r²SCAN+rVV10 gives NiTe7O15 (P1) a shear modulus G of 21 GPa and an E of 52 GPa.
r²SCAN gives Al8IrRh7 (Pm-3m) a shear modulus G of 116 GPa and an E of 296 GPa.